Simulation summary

GB diffusion of Si in the Σ5 (210)[001] symmetric tilt GB of fcc Ir by RPBE (remark: the same calculation in r2SCAN missed its lab check) → energy of the segregated solute minus that at its most stable site in bulk Ir -1.21 eV
Al on Si's site near the interface of nitrided SiO2 on 4H-SiC(11-20), 2.1 Å into the 4H-SiC from interface 1 by HISS (remark: one site in one model; shallow levels aren't counted) → q(E_F = E_VBM), 4H-SiC 0.00 e, most stable charge state when E_F lies at the CBM of 4H-SiC -1 e
MoP (No. 187), vacancy-assisted Mn migration, Mo-substitutional, in a pair with V_Mo, rich limits at Δμ_i = 0 or zero vacancy formation energy, whichever is reached first, without other compounds by optB86b-vdW on r2SCAN geometries (remark: the same calculation in r2SCAN missed its lab check; diffusion in real samples may be far faster) → Q with thermal equilibrium vacancies (Mo-rich limit) 5.94 eV, Q with thermal equilibrium vacancies (P-rich limit) 4.57 eV
interstitial Ir in amorphous SiOCN containing 11% H, charge state +1, averaged over the lowest-energy site in each cell by DFT (r2SCAN) (remark: the glass is a bond-switching model) → net Bader charge of Ir -0.23 e, net spin moment 0.0 Bohr magnetons
non-crystalline In–Ga–Zn oxide with [In]:[Ga]:[Zn] = 2:3:1, Ga atom (bonded to 4 O at 1.82 to 1.89 Å) (the higher in coupling of 2 such), defect-free, melt-quenched sample 7 by LAK on r2SCAN geometries (remark: such values missed their lab check; a learned potential made the glass) → C_Q (e²qQ/h) of ⁷¹Ga 17.5 MHz
monoclinic HfO2 (No. 14), complex formed by a Zr-for-Hf substitution and a Ta-for-Hf substitution, charge 0, spin 1/2, about C1 symmetry, nucleus: Ta with 7 O at 2.01 to 2.23 Å, part of the defect and with the most spin by hybrid DFT (HSE06) (remark: transition-metal guests' couplings missed their lab check; much of the isotropic part may be the PAW potential's error; the PAW potential made test molecules' isotropic parts too large; the orbital term is left out, and may be large; the isotropic part lacks core polarization; in a test radical the isotropic part was over 25% off the all-electron value) → isotropic hyperfine coupling constant of ¹⁸¹Ta -460 MHz
alpha-Al2O3 (No. 167), Na-for-Al substitution, net magnetization 2 μB (q = 0), 1 μB (q = -1) by HISS (remark: such values missed their lab check) → vertical luminescence energy for conduction-band electron capture, initial defect charge 0 6.14 eV, vertical defect-to-conduction-band transition energy, initial charge -1 9.29 eV, vertical emission energy for radiative hole capture at charge state -1 0.15 eV, vertical photoionisation energy for hole release from charge state 0 3.30 eV
CW (No. 187), vacancy-assisted In migration, on the W sublattice, in a pair with one W vacancy by PBEsol on r2SCAN geometries (remark: not checked against measurements; activation energies built on it missed their lab check) → activation energy for migration within the (001) plane 4.28 eV, upper bound on the barrier to 3D long-range migration, E_m 4.28 eV, highest saddle-point energy for solute jumps, relative to the most stable solute–vacancy pair 1.73 eV
reaction N2H4* → 2 NH2* on Rh(111) precovered with 1.9 (EtCp) per nm², 1.57 nm² surface supercell by optB88-vdW//rev-vdW-DF2 (remark: the same calculation in rev-vdW-DF2 missed its lab check on clean surfaces' barriers; any barrier to entering the layer is left out) → transition-state energy relative to the gas-phase reactant -0.73 eV
bilayer of BiTeBr (Br-Bi-Te from the bottom) on BiTeBr (Te-Bi-Br from the bottom) in AbC BcA stacking, sites labeled bottom to top, uppercase for anions and lowercase for cations by optB86b-vdW (remark: not checked against measurements) → VB edge position relative to E_vac on the upper side -5.781 eV, CBM energy referenced to the top-surface vacuum level -4.228 eV
MoO2Br2* dissociation to MoO2Br* + Br* on the (110) face of Si-terminated Mo3Si carrying 7.4 CH3 per nm², 1.35 nm² surface supercell by harmonic transition-state theory on optB88-vdW//rev-vdW-DF2 (remark: the same calculation in rev-vdW-DF2 missed its lab check on clean surfaces' barriers; the surface itself rearranges; the layer rearranges into a higher form than its reference, and a lower one may exist; the layer has a lower arrangement that the search missed; may be too fast, as any rise to the separated fragments isn't counted) → lg(k_fwd/s⁻¹) at 200 °C 6.9, lg(k_fwd/s⁻¹) at 300 °C 7.8, lg(k_fwd/s⁻¹) at 400 °C 8.5
HfO4Zr (No. 7), complex formed by a Ta-for-Hf substitution and a N-for-O substitution, polar orthorhombic phase, alternating Hf/Zr (001) layers, charge state -1, S = 1/2, O site coordinated by 2 Hf and 2 Zr (average distance 2.19 Å), approximately C1 symmetry by DD-PBE0 on HSE06 geometries → total spin population on the Hf atoms 0.02 electrons, total spin population on the N atoms 0.02 electrons, total spin population on the O atoms 0.21 electrons, total spin population on the Ta atoms 0.63 electrons, total spin population on the Zr atoms 0.11 electrons
Ti(CH3)Cl3(ads) → TiCl3(ads) + CH3(ads) on the Al-terminated (110) surface of Al3Ti at a CH3 precoverage of 7.1 nm⁻², 1.4 nm² surface supercell by harmonic transition-state theory on r2SCAN+rVV10//rev-vdW-DF2 (remark: the same calculation in rev-vdW-DF2 missed its lab check on clean surfaces' barriers; the layer has a lower arrangement that the search missed; the saddle has no imaginary mode on a rigid slab; the program warned about an electronic state; the search may have missed a lower arrangement of the layer; the layer is metastable; a lower path may have been missed; may be too fast, as any rise to the separated fragments isn't counted) → log10 γ (reaction probability per gas-phase collision with the surface, no blocking by the layer, 300 °C) -12.1
P vacancy with added H near the interface of Al2O3 on In-terminated InP(001), d = 2.0 Å into InP, measured from interface 1 (Al2O3 on the upper, cation-terminated (001) face of InP) by TASK (remark: one site in one model; includes a wider rearrangement of the stack; its depth differs with its charge; the same calculation in HSE06 missed its lab check) → 0/-1 CTL relative to the InP VBM 1.37 eV, -1/-2 CTL relative to the InP VBM 1.64 eV
gaseous PhCF3, name: trifluoromethylbenzene by binary-encounter-Bethe (BEB) theory on G0W0 levels//ωB97X-D3(BJ) (remark: not checked against measurements) → total electron-impact ionization cross section Q_ion(70 eV) 17.4 Å², total electron-impact ionization cross section Q_ion(100 eV) 17.6 Å², total electron-impact ionization cross section Q_ion(200 eV) 14.8 Å², total electron-impact ionization cross section Q_ion(500 eV) 9.11 Å², total electron-impact ionization cross section Q_ion(1000 eV) 5.64 Å²
titanium-doped ZrO2, monoclinic P21/c polymorph, 12.5% cation-site doping, 0% biaxial strain relative to the polar phase's (001) plane, lowest-energy orientation for this phase, one Zr28Ti4O64 SQS cell by HSE06 on r2SCAN+rVV10 geometries (remark: not checked against measurements) → highest occupied energy level vs. that of the ferroelectric Pca2_1 film, aligned on the anions -0.07 eV, conduction band edge relative to that of the polar Pca21 film, with levels aligned at the anions 0.02 eV
4-atom Bi cluster on the bare TiC(100) surface, no reaction with the surface by r2SCAN+rVV10 (remark: this method missed its lab check) → relative energy of the upright or heaped isomer with respect to the flat-lying isomer 1.18 eV
Ru(0001), with a full layer of H in fcc hollows, N atom (in C12H33HfN4, which has no bond to the surface; bonded to H, 2 C and Hf) of reacted Hf(NEtMe)4 (turned into C12H33HfN4 (with H from the slab, with no bond to the surface)), coverage 0.63 per nm² by r2SCAN on r2SCAN+rVV10 geometries (remark: other products may be lower; the hole is probably overscreened in this small cell) → N Bader charge (core-hole state, incl. hole charge) -1.24 e, change in adsorbate Bader electron population from the ground state to the core-hole state (overestimates electron transfer) 0.38
Mn substituting for Si at the Σ11 (113)[1-10] symmetric tilt grain boundary in fluorite NiSi2, one solute atom per 0.72 nm² by RPBE (remark: not checked against measurements) → energy of the solute at its most stable segregation site minus that on a substitutional site in bulk NiSi2 -0.51 eV
rock-salt MgO:Al with 2 Al_Mg and 1 Mg vacancy in 16 formula units, most stable ordering identified (I4/mmm), optimized at zero stress by r2SCAN+rVV10 (remark: not checked against measurements) → effective coordination number (ECoN) of Al 5.5, largest Al displacement magnitude u_max from ideal positions 0.00 Å, largest O displacement magnitude u_max from ideal positions 0.24 Å
Al3As4In (No. 215), Sr-for-Al substitution, alloy with ordered site occupancies by hybrid DFT (HSE06) (remark: a further charge may be stable; not checked against measurements) → highest stable charge state 0.00 e, lowest stable charge state -1 e
breaking of the silicon-oxygen (Si-O) bond of Si(CH2CH2CF3)(OH)2-OSiH3, a cluster model of a low-k film or a silane monolayer, by HF in water, 1 M etchant, 3 more waters treated explicitly, associative channel by ωB97M-V/SMD//B3LYP-D4 (remark: this method missed its lab check) → relative electronic energy of the pre-reactive complex (separated reactants set to zero) -38.8 kJ mol⁻¹, E_elec rel. to isolated reactants (TS1, Si-F formation/H transfer) -3.9 kJ mol⁻¹, electronic energy of intermediate 1 (adduct) referenced to the infinitely separated reactants -16.5 kJ mol⁻¹, E_el(TS2, H transfer) − E_el(separated reactants) -14.7 kJ mol⁻¹, electronic energy change on forming the second intermediate (an adduct) from the isolated reactants -23.6 kJ mol⁻¹, electronic energy of the third transition state (Si–O bond breaking) with respect to the separated reactants -19.1 kJ mol⁻¹
adsorbate-free W(100), one impact of a neutral 25 eV He atom, 0° incidence along the surface normal, b = 1.81 Å and b = 1.89 Å for two top-layer W atoms, T_s = 0 K, when the projectile feels the largest force by PBEsol on r2SCAN geometries (remark: not checked against measurements; one trajectory, not a mean) → P.E. w.r.t. the resting slab and a non-interacting projectile 22.96 eV
bare monoclinic ZrO2(-111), ligand transfer O* + BBr3 → O-BBr2* + Br*, which hands Br to a top Zr atom (originally bonded to 6 O), 1.33 nm² cell by RPBE//r2SCAN+rVV10 (remark: not checked against measurements; a higher saddle may lie on the way; the ligand ends on another atom; the saddle covers only a later part of the step) → E(TS) − E(adsorbed state) 0.02 eV, transition-state energy relative to the separated reactants -1.44 eV